| formula | symmetry | case | theory | electronic DOS in a window of about ±0.2 eV centered on the Fermi energy [states/eV per atom] |
|---|---|---|---|---|
| A15 Ti3Hg | No. 223 | - | HSE06 | 0.276 |
| CaAu2P4 | I4/mmm | on the lattice of CaNi2P4 | PBEsol | 0.543 |